Computed values

Within optB86b-vdW, monolayer H-WTe2 on a polar CuInP2S6 monolayer (√3×√3 on 1×1 cells, rotated by 30°, the polar layer strained to fit, the polar layer's dipole towards H-WTe2, which lies on its side with the Cu) (remark: not checked against measurements) is found to have an out-of-plane electrostatic potential difference Δφ, vacuum above minus below of 0.574 V. Within rev-vdW-DF2//r2SCAN+rVV10, the reaction Al(acnac)2* + F* + Hacnac(g) → Al(acnac)3* + HF(g) (acnac = 4-iminopent-2-en-2-olate) at a top Al atom (originally bonded to 3 O and 3 F) on fluorinated α-Al2O3(0001), with 15.3 F per nm² (1.37 nm² cell) (remark: not checked against measurements; a state may be metastable; crowded by its periodic images) is found to have a ΔE_rxn for the ligand-uptake step of 0.91 eV. Within HSE06, a C dangling bond (backed by three Si) with Sb in place of the C near the interface of SiO2 on the polar faces of 4H-SiC (1.0 Å into the 4H-SiC from interface 2, the C face, (000-1), of 4H-SiC against SiO2) (remark: one site in one model; its depth differs with its charge; this method missed its lab check) is found to have an isotropic 121Sb hyperfine parameter at the most spin-polarized atom in charge state +1 of -34.0 MHz. A substitutional Br dopant in Si (charge state +2, 1 unpaired electron, free-carrier scattering neglected, defect concentration 1 × 10²⁰ cm⁻³) was studied in HSE06 (partly with r2SCAN force constants) + T-matrix and Boltzmann transport (remark: the same calculation in r2SCAN missed its lab check on dopants that give free carriers; leaves out scattering by the defect's spin or reorientation; from a small supercell, whose images affect the defect strongly; rough, as an atom is too loosely held to be harmonic), where its κ_ph at T = 200 K equals 78.6 W/(m·K), its κ_ph at T = 400 K equals 48.0 W/(m·K) and its κ_ph at T = 600 K equals 35.6 W/(m·K). Within r2SCAN on HSE06 geometries, the P–vacancy pair in Ge (at the measured lattice, charge 0, spin 1/2, about Cs symmetry, nucleus: Ge with 3 Ge at 2.46 to 2.48 Å, with the most spin) (remark: probably depends on the cell's size; sensitive to the k-mesh) is found to have an integrated spin magnetization in the atom's Voronoi volume of 0.297 electrons. Within r2SCAN+rVV10, one Se atom on free-standing graphene with a trivacancy (at the transition state for passing through) (remark: bonds of the sheet break open) is found to have an absolute height relative to the sheet midplane of 0.00 Å, a Bader charge on Se of 0.59 e, a magnetic moment in the PAW sphere of Se of 0.13 μB, a shortest guest–sheet Se–C distance of 1.86 Å, a maximum displacement d_max of any atom in the sheet of 0.53 Å and a distortion energy of the sheet of 1.82 eV. Lu on Hf's site next to Zr on Hf's site in monoclinic HfO2 [P21/c] (charge +1, spin 1, about C1 symmetry, nucleus: Hf with 7 O at 2.04 to 2.20 Å, 2.11 Å from the atom with the most spin) was studied in PBEsol on HSE06 geometries, where its integrated spin magnetization in the atom's Voronoi volume equals -0.012 electrons. Within binary-encounter-Bethe (BEB) theory on Hartree-Fock orbitals with an ωB97M-V threshold, gaseous BMeCl2 (name: dichloro(methyl)borane) (remark: this method missed its lab check) is found to have a peak total electron-impact ionisation cross-section of 10.5 Å². Within BEEF-vdW on rescaled rev-vdW-DF2 geometries, N in-diffusion at Si/Ti-terminated Ti5Si3(0001) (θ_N = 10.4 nm⁻² (5 atoms/cell), least-bound adatom, IS: lowest on-surface minimum, FS: lowest subsurface minimum at depth ≤ 2.15 Å, rest of the adlayer still adsorbed) (remark: not checked against measurements; metastable, as a structure with one of the layer's atoms under the surface lies lower; the highest saddle may be that of a move along the surface; not the effective barrier, as the route passes a lower minimum that would trap the atom) is found to have an E_TS − E_IS without zero-point energy of 0.02 eV. Within r²SCAN, RuAl(110) / SiO2(0001) α-quartz (O-terminated) coincidence interface containing interstitial B (1.26 nm² of interface per solute atom, surface cell ratio 10:6, relative rotation 0°, residual SiO2 strain 1.1% / -1%) (remark: not checked against measurements; an idealized interface, with no sites tried inside the SiO2; the partner has distorted; the fracture surfaces are metastable; a lower, rearranged form isn't counted; may not be fully relaxed; the host has moments that may be an artifact; the interface was relaxed in a higher electronic state; on the faces it's nearly two separate defects; the conductor would break within itself first; the bare oxygen-rich face may have a lower form) is found to have an E_seg,FS (interstitial site in bulk RuAl, solute on the RuAl fracture surface, negative if favourable) of -2.02 eV. Within PBEsol ΔSCF on r2SCAN+rVV10 geometries, an N atom (bonded to 2 C and Ti, and to Mo of the surface; one of 2 alike) of intact adsorbed Ti(NMe2)4 on Mo(110) slab with a p(2×1) array of O adatoms in threefold-coordinated hollows (½ monolayer) (adsorbate coverage of 0.89 per nm²) (remark: its lab check passed, but had no case like this; at best metastable, as a reacted form is lower) is found to have a N 1s binding energy (referenced to the Fermi level, calibrated to one measured line) of 398.01 eV. The reaction S-S + NH3 → S-NH2 + H-S of one molecule with one S-S bond in a-GeS2 (representative site, S–S bond 2.02 Å, attacked S bound to 1 S and 1 Ge, leaving S bound to 1 S and 1 Ge at 105° to the bond) was studied in transition-state theory on r2SCAN+rVV10 (remark: not checked against measurements; a learned potential made the glass; the highest of 2 saddles; no tunnelling or back reaction), where its log₁₀ A (pre-exponential factor A in s⁻¹, with zero-point correction, 25 °C) equals 13.8, its log10 rate coefficient (s⁻¹, molecule already at the bond, 400 °C) equals -7.5, its log10 per-bond rate (s⁻¹, equilibrated with 1 bar of gas, 400 °C) equals -11.4, its log₁₀ A (pre-exponential factor A in s⁻¹, with zero-point correction, 400 °C) equals 12.5, its log10 rate coefficient (s⁻¹, molecule already at the bond, 900 °C) equals 0.6 and its log10 per-bond rate (s⁻¹, equilibrated with 1 bar of gas, 900 °C) equals -4.0. A Ga atom (with a share of the trapped electrons; neighbours O at 1.84, 1.87 and 1.88 Å; nearest metal In at 2.64 Å; 1.71 Å from the defect) at an O vacancy with one H 2.3 Å away (charge -1; as H on metal; the missing O was bonded to 1 In and 2 Ga; the metals nearest to the vacant site are Ga at 1.7 Å, In at 1.7 Å, Ga at 2.2 Å, Zn at 3.2 Å and In at 3.2 Å) in amorphous In-Ga-Zn-O (In:Ga:Zn = 2:1:1) was studied in LAK ΔSCF on r2SCAN geometries (remark: not checked against measurements; a learned potential made the glass; it may ionize in a larger cell; metals trap two of the electrons, and in HSE06 such forms are almost never as stable as charge +1; without the cell's charged background, about 0.2 eV higher per unit of positive charge), where its Ga 2p chemical shift in binding energy, referenced to the average of all Ga sites in the defect-free film equals -0.44 eV. Within transition-state theory on r2SCAN+rVV10 with RPBE's prefactor, a Rh monomer at a close-packed step on Ni(100) (remark: this method missed its lab check on barriers; the prefactor is assumed, and may be tenfold off) is found to have an exchange rate per path for step descent at 25 °C of 0.036 s⁻¹, an exchange rate per path for step descent at 100 °C of 23 s⁻¹, an exchange rate per path for step descent at 250 °C of 35000 s⁻¹ and an exchange rate per path for step descent at 400 °C of 2e+06 s⁻¹. Within r2SCAN ΔSCF on r2SCAN+rVV10 geometries, a surface Ni atom (bonded to H and 4 Si, and to Si of the adsorbate; 0.1 Å above the adsorbate-free surface's top heavy atom) beside intact adsorbed SiH2(NHtBu)2 on bare NiSi (010) substrate (Pnma axes, b < a, c) (adsorbate coverage of 0.44 per nm²) (remark: its lab check passed, but had no case like this; the thin slab distorts; the surface is metastable, as it has a lower form) is found to have a Ni 2p3/2 chemical shift referenced to the substrate's own Ni 2p3/2 line of -0.24 eV, a Ni 2p3/2 XPS shift due to initial-state effects, measured from the substrate's own peak of -0.27 eV and a final-state contribution to the Ni 2p3/2 core-level shift relative to the substrate peak of 0.03 eV. HI adsorbed on Ir(111) already carrying 7.8 CO adsorbates per square nanometre (A = 1.03 nm²) was studied in optB88-vdW//rev-vdW-DF2 (remark: the same calculation in rev-vdW-DF2 missed its lab check on clean surfaces; the layer rearranges into a higher form than its reference, and a lower one may exist; an adsorbed state may be short-lived), where its adsorption energy (negative values indicate binding) equals -0.34 eV and its adsorption energy penalty vs. the clean surface (positive = weaker binding) equals 0.36 eV. A defect pair of Si on the Ga site and a missing As atom in CuAu-I ordered InGaAs2 [No. 115] (In and Ga in alternate (001) planes (the real alloy is mostly random), charge 0, Cs symmetry, local vibrational mode: the 2nd highest of 3) was studied in RPBE at r2SCAN's lattice, where its harmonic vibrational frequency (64-site supercell, single k-point) equals 300 1/cm. The reaction Pd(C2H5)2* → Pd vacancy + Pd(C2H5)2(g) at a top Pd atom (originally bonded to 4 Cl) on (110) surface of α-PdCl2 (cell area 1.55 nm²) was studied in HSE06-D3(BJ)//r2SCAN+rVV10 (remark: not checked against measurements; a state may be metastable), where its desorption energy (E_des) of the etch product equals 3.83 eV. Within BEEF-vdW on rescaled rev-vdW-DF2 geometries, outward C diffusion at Al3Ta(110) (Al-terminated) (1.4 C atoms/nm², from the lowest-energy site at a depth of 2.15–5 Å to the lowest-energy site within 2.15 Å below the surface) (remark: not checked against measurements; a whole plane shifted sideways, so it may depend on the slab's size; a lower route may have been missed) is found to have an effective barrier for the overall process, ZPE not included of 2.16 eV. Within r2SCAN+rVV10, one triplet O2 molecule in amorphous Hf2Si2O5N2 (at one cell's bottleneck, in a ring of 2 Hf, 4 Si, 2 N and 4 O atoms, centred 1.84 Å from the nearest atom of the undisturbed glass, closest contact O to O 2.32 Å) (remark: not checked against measurements; a learned potential made the glass; the search can miss sites where the gas takes an electron or reacts; for the intact gas, which may also react with the glass) is found to have an E_a for permeation (highest transition state on the easiest route through the glass vs. the free gas) of 2.37 eV and a ZPVE contribution to the permeation energy barrier of 0.06 eV. aqueous-phase [Zr(C6H5O)(OH)(H2O)6]2+ (dodecahedral, singlet, ligand bound by 1 phenolic O; ligand, in any protonation state: phenolate) was studied in B3LYP-D4/C-PCM with no outer waters, where its Zr–O(phenolic) bond length equals 2.001 Å, its d(Zr–OH) equals 1.998 Å, its length of the shortest Zr–OH₂ bond equals 2.290 Å and its longest Zr–water bond distance equals 2.391 Å. Within r²SCAN, an O atom (bonded to 3 In; 3.30 Å from the defect) at an O vacancy holding one H (charge -1; as H on metal; the missing O was bonded to 3 In; nearest metals In at 1.8 Å, In at 2.1 Å, In at 2.7 Å, In at 3.5 Å and In at 3.6 Å) in amorphous In-Zn oxide (In:Zn = 2:1) (remark: not checked against measurements; a learned potential made the glass; it may ionize in a larger cell; metals trap two of the electrons, and in HSE06 such forms are almost never as stable as charge +1; without the cell's charged background, about 0.2 eV higher per unit of positive charge; with the core hole its sign may differ) is found to have an initial-state O 1s core-level binding energy shift relative to the O average in the defect-free film of -0.55 eV and a defect-induced initial-state shift in the O 1s binding energy of the same atom of 0.02 eV. A defect pair of N on the O site and interstitial H in InGaZnO4 [No. 10] (cations ordered, O site, first shell of 2 Ga + 2 Zn with mean distance 2.03 Å, m_tot = 1 μB at q = +1 and 0 μB at q = 0, metastable (not lowest-energy) state at q = 0) was studied in HSE06 (remark: one charge is never the lowest (negative U); the pair isn't bound at some charges; such barriers missed their lab check, and real ones can be far lower), where its classical barrier for electron capture at charge state +1 (configuration-coordinate diagram) equals 0.03 eV, its nonradiative electron capture barrier in the Marcus approximation, charge state +1 before capture equals 0.04 eV, its classical hole trapping barrier from configuration-coordinate potential energy curves, defect charge 0 before capture equals 0.05 eV and its Marcus barrier for hole capture in charge state 0 equals 0.01 eV. Within DD-PBE0 on HSE06 geometries, a defect pair of Ge on the La site and a missing La atom in hexagonal La2O3 (charge -1, spin 1/2, about C1 symmetry, nucleus: La with 7 O at 2.34 to 2.71 Å, 2.71 Å from the atom with the most spin) (remark: this charge is never the stable one) is found to have an integrated spin magnetization in the atom's Voronoi volume of -0.006 electrons.